{"compound": "Nb9Rb4O16", "space_group": "C2/m", "method": "DFT-r2SCAN", "crystal density [g/cm^3]": 5.81, "E_compound − E_competing phases [meV/atom]": 31, "cohesive energy (E_coh) [eV per atom]": 6.15, "DOS at E_F [per eV per atom]": 0.19}